clean Ir(111), C atom (in C14H17Ru; bonded to C and Ru, and to 3 Ir of the surface) of reacted Ru(EtCp)2 (split into C14H17Ru (on Ir) and H (on Ir)), coverage 0.98 per nm² / RPBE ΔSCF on r2SCAN+rVV10 geometries (remark: its lab check passed, but had no case like this; other products may be lower) / C 1s core-level binding energy (CLBE, Fermi-level reference, aligned to one measured peak) 284.24 eV
bare Mo(110), C atom (bonded to H, O and 2 C) of intact adsorbed AlMe2(OiPr), coverage 0.89 per nm² / RPBE ΔSCF on r2SCAN+rVV10 geometries (remark: its lab check passed, but had no case like this; at best metastable, as a reacted form is lower) / C 1s core-level binding energy (CLBE, Fermi-level reference, aligned to one measured peak) 286.26 eV
clean m-HfO2(-111), C atom (bonded to H and 2 C; one of 5 alike) of intact adsorbed aniline, coverage 0.76 per nm² / HSE06 ΔSCF on r2SCAN+rVV10 geometries (remark: its lab check passed, but had no case like this) / C 1s XPS binding energy referred to the vacuum level of the surface before adsorption and calibrated to a single measured peak 290.06 eV
bare α-Al2O3 (0001) substrate, C atom (in C4H10AlO; bonded to 3 H and C; one of 2 alike) of reacted AlMe2(OiPr) (split into C4H10AlO (on Al and O) and CH3 (on Al)), coverage 0.73 per nm² / HSE06 ΔSCF on r2SCAN+rVV10 geometries (remark: its lab check passed, but had no case like this; other products may be lower) / C 1s XPS binding energy referred to the vacuum level of the surface before adsorption and calibrated to a single measured peak 290.10 eV
clean Si-Co-Si trilayer-terminated CoSi2(111), C atom (in C2F3O; bonded to O and C, and to Co of the surface) of reacted CF3COOH (split into OH (on Co and Si) and C2F3O (on Co and Si)), coverage 0.91 per nm² / PBEsol ΔSCF on r2SCAN+rVV10 geometries (remark: its lab check passed, but had no case like this; other products may be lower) / C 1s core-level binding energy (CLBE, Fermi-level reference, aligned to one measured peak) 285.17 eV
O-precovered Ru(0001) (0.25 ML, hcp sites, 2×2), C atom (bonded to N and 2 C; 2.1 Å above the adsorbate-free surface's top heavy atom) of intact adsorbed benzotriazole, coverage 0.99 per nm² / RPBE ΔSCF on r2SCAN+rVV10 geometries (remark: its lab check passed, but had no case like this) / C 1s core-level binding energy (CLBE, Fermi-level reference, aligned to one measured peak) 285.31 eV
α-cristobalite SiO2(101) with 4.9 single silanols per nm², C atom (in C6H17N3Sn; bonded to 3 H and N; one of 5 alike) of the adsorbed product of the step O-Sn(NMe2)3* + H → O-Sn(NMe2)2(NMeCH2)* + H2 (earlier: Sn(NMe2)4 binds at O-H and loses NMe2 as HNMe2), coverage 0.61 per nm² / HSE06 ΔSCF on r2SCAN+rVV10 geometries (remark: its lab check passed, but had no case like this; the product may have lower forms) / C 1s XPS binding energy referred to the vacuum level of the surface before adsorption and calibrated to a single measured peak 291.54 eV
Si(100)-(2×1):H with H–Si–Si–H dimers, C atom (in C6H18N3Zr; bonded to 3 H and N; one of 6 alike) of the adsorbed product of the step Si-H* + Zr(NMe2)4 → Si-Zr(NMe2)3* + HNMe2, coverage 0.85 per nm² / r2SCAN ΔSCF on r2SCAN+rVV10 geometries (remark: its lab check passed, but had no case like this; the product may have lower forms) / C 1s XPS binding energy referred to the vacuum level of the surface before adsorption and calibrated to a single measured peak 290.96 eV
TiN(111) with a complete O monolayer at the would-be N positions and 1/3 ML of H bound to O, C atom (in C5H9N2, which has no bond to the surface; bonded to 3 H and N; one of 2 alike) of reacted 1,3-dimethylimidazol-2-ylidene (turned into C5H9N2 (with H from the slab, with no bond to the surface)), coverage 1.08 per nm² / RPBE ΔSCF on r2SCAN+rVV10 geometries (remark: its lab check passed, but had no case like this; an idealized termination; other products may be lower; the hole is probably overscreened in this small cell; a charge-transfer final state, so the main line may lie higher) / C 1s core-level binding energy (CLBE, Fermi-level reference, aligned to one measured peak) 287.52 eV
bare amorphous InGaZnO4 substrate, C atom (bonded to 2 H and C, and to Ga of the surface) of intact adsorbed (3-dimethylaminopropyl)dimethylindium, coverage 0.86 per nm² / HSE06 ΔSCF on r2SCAN+rVV10 geometries (remark: its lab check passed, but had no case like this; one small patch, and a learned potential made the glass; partly dissociated, with a bond stretched by over 18%; at best metastable, as a reacted form is lower) / C 1s XPS binding energy referred to the vacuum level of the surface before adsorption and calibrated to a single measured peak 289.35 eV
(0001) surface of β-Si3N4 with NH2 and NH coverages of 6.0 and 6.0 nm⁻², C atom (in C5HF6O2, which has no bond to the surface; bonded to 3 F and C; one of 2 alike) of reacted hexafluoroacetylacetone (enol) (split into C5HF6O2 (with no bond to the surface) and H (on N)), coverage 0.67 per nm² / HSE06 ΔSCF on r2SCAN+rVV10 geometries (remark: its lab check passed, but had no case like this; other products may be lower) / C 1s XPS binding energy referred to the vacuum level of the surface before adsorption and calibrated to a single measured peak 296.24 eV